Simulation summary

DFT (LDA) gives a free-standing 2D crystal of Sc2Te3 (R-3m) (2-layer-thick film) a theoretical smallest valence-to-conduction band gap at the same k-point of 0.903 eV.